First-principles data

crystal & symmetry & case & functional & remark & result \\
\hline
hydroxylated α-Al2O3(0001), with 15.3 bridging OH per nm² & - & O atom (in H2HfO2; bonded to H and Hf; one of 2 alike) of the adsorbed product of the step O-H* + O-Hf(OH)3* → (O)2Hf(OH)2* + H2O (earlier: HfCl4 binds at O-H and loses Cl as HCl, then H2O replaces the grafted group's Cl with OH, releasing HCl (three times)), coverage 0.73 per nm² & HSE06 ΔSCF on r²SCAN+rVV10 geometries & its lab check passed, but had no case like this; the product may have lower forms & core-level O 1s binding energy (from the vacuum level of the adsorbate-free surface, calibrated to one measured line) 535.39 eV; core-level O 1s binding-energy shift (relative to the substrate's own line) 1.24 eV \\
Au7 Rb4 Sn2 & R-3m, no. 166 & at the r2SCAN equilibrium geometry & PBEsol + Boltzmann transport with a constant mean free path & the same calculation in r2SCAN missed its lab check & apparent carrier density from the size of the mean Hall coefficient at 295 K 0.494 ×10²² cm⁻³; Hall mobility at 295 K per nm of mean free path 2.81 cm²/(V s) \\
gaseous In(NMe2)3⁻ & - & doublet, anion of: tris(dimethylamido)indium & ωB97X-D3(BJ) & - & Hirshfeld charge on the In atom 0.31 e; Hirshfeld charge on each dimethylamido ligand -0.44 e; Hirshfeld spin population on the In atom 0.63; Hirshfeld spin population on each dimethylamido ligand 0.13 \\
SiH3 adsorbed on the N(CH3)2-precovered, Si-terminated C54-TiSi2(111) surface (3.7 N(CH3)2/nm²) & - & surface cell area 1.36 nm² & r²SCAN+rVV10//rev-vdW-DF2 & the same calculation in rev-vdW-DF2 missed its lab check on clean surfaces & formation energy (against SiH4(g) and H2(g)) -0.16 eV; change in adsorption energy from the clean surface (positive if weaker) 0.26 eV \\
InGaZnO4 (amorphous, quench rate = 270 K/ps) & - & O atom (bonded to 1 In, 1 Ga and 2 Zn; 2.39 Å from the defect) at interstitial H (charge -1; as H on metal; nearest metals Ga at 1.6 Å, Ga at 2.2 Å, In at 2.2 Å, Ga at 2.8 Å and Zn at 3.0 Å) & HSE06 on r²SCAN geometries & such values missed their lab check; a learned potential made the glass; usually not the lowest form at this charge & quadrupole coupling C_Q of ¹⁷O -2.44 MHz \\
Al & Fm-3m, no. 225 & Ti_Al-B_i pair, 108-site supercell, pair separation 3.18 Å, 3 common host neighbors, B coordinated by 6 Al & r²SCAN & - & change in the relaxation volume on pairing -0.7 Å³; largest displacement of a host atom 0.23 Å; Bader charge of Ti 0.94 e; shortest Ti-Al distance 2.82 Å; displacement of Ti off the lattice site 0.07 Å; Bader charge of B -3.57 e \\
α-AlF3 & R-3c & Co on Al's site & DD-RSH-CAM & this method missed its lab check on levels & zero phonon line (hole capture at charge -1) 8.42 eV; relaxation energy (hole capture at charge -1) 1.67 eV; mean phonon energy (hole capture at charge -1) 85 meV; lower bound on the Huang Rhys factor (hole capture at charge -1) 19.6; classical barrier to nonradiative capture (hole capture at charge -1) 6.79 eV; emission peak if radiative (hole capture at charge -1) 6.74 eV \\
bare Mo(110) & - & reaction Al(iBu)3 → C12H26Al* + H* (by C-H scission; Al(iBu)3 = triisobutylaluminium), 1.54 nm² cell, gas at 10 Pa & transition-state theory on r²SCAN+rVV10 & this method missed its lab check on sticking probabilities; a lower path may exist; assumes that the H is carried off; with estimated vibrations & log10 of the net rate per site in s⁻¹, ignoring competing reactions (150 °C) 4.3; log10 of the net rate per site in s⁻¹, ignoring competing reactions (250 °C) 4.2; log10 of the net rate per site in s⁻¹, ignoring competing reactions (350 °C) 4.2; log10 of the net rate per site in s⁻¹, ignoring competing reactions (450 °C) 4.1 \\
Al1 Rh1 & Pm-3m, no. 221 & 1/2[11-1](112) slip & r²SCAN & not checked against measurements; the energy rises all the way to the end & unstable stacking fault energy (relaxed only along the normal) 1567 mJ/m²; fraction of the slip at the energy's maximum (relaxed only along the normal) 1 \\
single Cu adatom on Ir(1 ML, pseudomorphic)/Rh(111) & - & - & RPBE & the same calculation in r2SCAN+rVV10 missed its lab check on metal adatoms; the added element's arrangement is assumed & adsorption energy from the free atom (negative if bound) -2.760 eV \\
Ca1 Si1 & Cmcm, no. 63 & oxygen displaced off-center from the silicon lattice site & r²SCAN & not checked against measurements; a host atom left its site as it relaxed & formation energy relative to that of O's most stable site (extreme Ca-rich limit, where a native defect costs no energy) 0.00 eV; formation energy relative to that of O's most stable site (extreme Si-rich limit, where a native defect costs no energy) 2.03 eV; formation energy relative to that of O's most stable site (chemical potentials midway between their two extremes) 0.74 eV \\
one Hf atom on substrate-free monolayer 1H-WS2 with an isolated O_S point defect in the top S sublayer & - & - & r²SCAN+rVV10 & this method missed its lab check & energy relative to the free atom (at the transition state for passing through) -0.14 eV; energy relative to bulk Hf (at the transition state for passing through) 6.54 eV; energy relative to an adatom on the pristine sheet (at the transition state for passing through) 2.03 eV \\
amorphous In-Ga-Zn-O (In:Ga:Zn = 1:1:4) & - & Zn atom (bonded to 4 O at 1.88 to 2.08 Å), non-defective cell, melt-quench realization 4 & r²SCAN with semicore states & such values missed their lab check; a learned potential made the glass & quadrupole coupling C_Q of ⁶⁷Zn 35.2 MHz \\
amorphous In-Ga-Zn oxide (In:Ga:Zn = 3:2:1) & - & Ga atom (bonded to 5 O; 3.46 Å from the defect) at an O vacancy holding one H (charge -1; as H on metal; the missing O was bonded to 2 In and 2 Ga; nearest metals In at 2.0 Å, In at 2.3 Å, Ga at 2.3 Å, Ga at 2.3 Å and In at 2.9 Å) & LAK on r²SCAN geometries & such values missed their lab check; a learned potential made the glass; it may ionize in a larger cell; metals trap two of the electrons, and in HSE06 such forms are almost never as stable as charge +1; the sign means little, as η is near 1 & quadrupole coupling C_Q of ⁷¹Ga 16.6 MHz \\
Ge-H oxidation of GeH2(GeH3)-H (Ge cluster model) by CH3COOOH(aq) & - & 3 additional explicit water molecules, 1 M etchant, single-step oxidation & LC-ωPBE-D3(BJ)/SMD//B3LYP-D4 & this method missed its lab check; B3LYP-D4 and ωB97M-V disagree, so the saddle may be misplaced; ωB97M-V's barriers for Ge and SiGe are far above those from measured etch rates & Gibbs energy barrier at 25 °C (largest rise from the reactants or any minimum reached first) 149.3 kJ/mol; log10 of the Eyring rate per bond in s⁻¹ (25 °C, 1 mol/L of etchant) -13.4 \\
gas-phase reaction SiCl3(CH2CH2CH3) + cyclo[OSiH2OSiH2OSiH2OSiH2] → SiCl2(CH2CH2CH3)(OSiH2OSiH2OSiH2OSiH2Cl) & - & second reactant: a molecular model of a siloxane ring of four Si; surface modeled: silica & ωB97X-D3(BJ) & - & Si-Cl distance (reacting bond in the first reactant) 2.04 Å; Si-Cl Mayer bond order (reacting bond in the first reactant) 1.20; Hirshfeld charge on the Si in the first reactant 0.36 e; Si-O distance (reacting bond in the second reactant) 1.63 Å; Si-O Mayer bond order (reacting bond in the second reactant) 1.12; Hirshfeld charge on the Si at the reaction site in the second reactant 0.5 e \\
Ti at the coincidence-site interface formed by Ru(0001) and low (α) quartz SiO2(0001) with O termination & - & Γ = 1/0.82 atoms/nm², 13:4 interface supercell, twisted by 13.9°, SiO2 lattice strained -0.9% and -0.9% & r²SCAN & this method missed its lab check; an idealized interface, with no sites tried inside the SiO2; a lower, rearranged form isn't counted; the fracture surfaces are metastable; the bare oxygen-rich face may have a lower form & Rice-Wang change in the work of separation per solute atom (negative if embrittling) (solute on the Ru fracture surface) 2.08 eV; change in the work of separation per area (solute on the Ru fracture surface) 0.40 J/m² \\
ZrO2:Al (Pca2₁, 6.25% cation-site substitution, 1.56% of O sites vacant for charge balance) & - & (001) layer biaxially strained by -1%, one Zr30Al2O63 quasirandom cell, no configurational averaging & PBEsol & not checked against measurements & theoretical band gap (counting any defect levels) 3.61 eV \\
substitutional F at the O site in a-InGaZnO with In:Ga:Zn = 5:1:3 & - & site: O, original bond lengths: O–Zn 1.91 and 1.98 Å, O–In 2.16 and 2.23 Å & r²SCAN & a learned potential made the glass; not checked against measurements; one site in one model & reaction energy of filling the O vacancy (negative if favourable) (from ½F2, charge 0 when empty and +1 when filled, Fermi level at the conduction band minimum) -4.69 eV; reaction energy of filling the O vacancy (negative if favourable) (from ½F2, charge +2 when empty and +1 when filled, Fermi level at the conduction band minimum) -3.55 eV \\
Ag substituting for Ru at the Σ5 (310)[001] symmetric tilt grain boundary in CsCl-type RuAl & - & substituting for Ru 2.5 Å from the boundary plane, one solute atom per 0.84 nm² & r²SCAN & not checked against measurements & segregation energy from a substitutional site in bulk RuAl (negative if bound) 0.44 eV \\
amorphous In-Ga-Zn-O (In:Ga:Zn = 2:1:3) & - & O atom (bonded to 2 In and 2 Zn; 2.95 Å from the defect) at an O vacancy holding two H (charge +2; as one H on metal and a hydroxyl; the missing O was bonded to 1 In and 3 Zn; nearest metals Zn at 1.7 Å, Zn at 2.2 Å, Zn at 2.2 Å, In at 2.5 Å and Zn at 3.0 Å) & HSE06 on r²SCAN geometries & such values missed their lab check; a learned potential made the glass & quadrupole coupling C_Q of ¹⁷O 5.48 MHz \\
a Ge vacancy near the interface of pseudomorphic Si0.5Ge0.5 on Si(001) & - & 0.7 Å into the Si0.5Ge0.5 from interface 1, at a site bonded to 1 Ge + 3 Si, Fermi level at the VBM of Si0.5Ge0.5, against Ge & HISS & one site in one model; a nearby site is lower; a lower state of another sort isn't counted; includes a wider rearrangement of the stack; not checked against measurements & formation energy (charge 0) 3.90 eV; formation energy (charge -1) 4.41 eV \\
clean GaAs(001)-c(4×4)β & - & reaction PH2C(CH3)3(g) → PHC(CH3)3* + H* (dissociative adsorption) at the two atoms of one dimer (bare As and bare As), the dimer is the middle one of its block, 1.28 nm² cell & r²SCAN+rVV10 & - & P-As distance at the transition state (a bond that the reaction forms) 2.52 Å; H-As distance at the transition state (a bond that the reaction forms) 1.66 Å; P-H distance at the transition state (a bond that the reaction breaks) 1.92 Å; lower bound on the transition state's imaginary frequency 534 cm-1 \\
reaction Hf(N(CH3)2)(NH)* + H* → Hf(NH)* + HN(CH3)2* on Hf/N-terminated HfN(100) & - & - & optB88-vdW//rev-vdW-DF2 & this method puts whole depositions too far uphill; the program warned about an electronic state & reaction energy (each species adsorbed separately) 1.65 eV \\
H interstitial in amorphous In2O3 & - & - & HSE06 (relaxed in HSE06) & a learned potential made the glass; not checked against measurements; in r2SCAN it would probably ionise first at some sites; a larger cell would probably lower r2SCAN's barrier at some sites & standard deviation over sites of the lowest single-hop barrier (charge -1, H moves among the metals) 0.45 eV \\
a regular O atom near the interface of amorphous SiO2 on β-Ga2O3(-201) & - & 1.3 Å into the amorphous SiO2 from interface 2, total charge +1, reaction: among the atoms of O-H, a step that breaks Ga-O, Ga-O and O-H and forms O-H & HISS + transition-state theory with a kT/h prefactor & one path at one site in one model; a more direct path may be much lower; not checked against measurements & log10 of the zero-point-corrected forward rate per second (at 125 °C) 4.7; log10 of the zero-point-corrected forward rate per second (at 400 °C) 8.3 \\
the gas-phase silylation NbF5 + SiHCl3 → Nb(SiCl3)F4 + HF & - & - & r²SCAN-D4//ωB97X-D3(BJ) & not checked against measurements; the saddle lies below the separated products & activation enthalpy at 298 K (from separated reactants, singlet path) 152.5 kJ/mol \\
hydrogen interstitial defect in a-In-Zn-O, In/Zn = 1/1 & - & mean value over the sites & HSE06 & a learned potential made the glass; not checked against measurements; some of its traps are shallow in r2SCAN, and may ionise in a larger cell & energy as a hydroxyl beside two trapped electrons less that as a hydride (charge -1) -0.48 eV \\
Al/Ni-terminated NiAl(110) with O in a subsurface interstitial position & - & weakest-bound of 7 O_ads per cell (10.0 nm⁻²) taken to its lowest-energy site with depth between 2.15 and 4.3 Å, the rest remaining O_ads & RPBE on rescaled rev-vdW-DF2 geometries & the same calculation in rev-vdW-DF2 missed its lab check on pure metals & energy relative to O on the surface 1.91 eV \\
Ni1 Si1 & Pnma, no. 62 & boron interstitial (B_i), p(B2H6) = p(H2) = 1 bar, assuming no compound formation & PBEsol on rescaled r²SCAN geometries & not checked against measurements & log10 of the solubility in B atoms per host atom (100 °C) -19.5; log10 of the solubility in B atoms per host atom (400 °C) -8.5; log10 of the solubility in B atoms per host atom (800 °C) -3.4 \\
gas-phase dissociation Ta(SiMe3)F4⁻ → Ta(SiMe3)F3 + F⁻ & - & - & ωB97M-V//ωB97X-D3(BJ) & not checked against measurements & dissociation energy at 0 K 4.00 eV \\
amorphous In-Ga-Zn-O (In:Ga:Zn = 4:1:1) & - & In atom (bonded to 5 O at 2.03 to 2.18 Å), non-defective cell, melt-quench realization 4 & r²SCAN & such values missed their lab check, which had only other elements; a learned potential made the glass & quadrupole coupling C_Q of ¹¹⁵In 182 MHz; field-gradient asymmetry η 0.84 \\